- tetragonal BiCo2GaNb2 in I-42d: r2SCAN meta-GGA (remark: doubtful: two programs disagree under PBEsol) mean electron mass 1.27 m_e
- cubic KORb in F-43m: DFT-LDA mean electron mass 0.36 m_e
- tetragonal Ga4InP5 in I-4m2: r2SCAN+SOC mean electron mass 0.27 m_e
- hexagonal NaRbS4Sc2 in P-6m2: r2SCAN meta-GGA mean electron mass 0.71 m_e
- tetragonal BrLa3O4 in P4/mmm: r2SCAN meta-GGA mean electron mass 0.53 m_e
- rhombohedral cadmium metastannate in R3c: r2SCAN+D3(BJ) mean electron mass 0.19 m_e
- tetragonal AsBrMgSr in P4/nmm: DFT (PBEsol) mean electron mass 0.27 m_e
- Cd6Se2TeS3 in P1: r2SCAN meta-GGA mean electron mass 0.12 m_e
- trigonal Cd2Pb2SSe3 in P3m1: HSE12 mean electron mass 0.57 m_e
- orthorhombic CuRbS in Cmcm: LDA+U mean electron mass 0.51 m_e
- orthorhombic O4S3Y4 in Amm2: r2SCAN meta-GGA mean electron mass 0.37 m_e
- tetragonal BiNb2O8Sb in I-4: DFT-LDA mean electron mass 0.90 m_e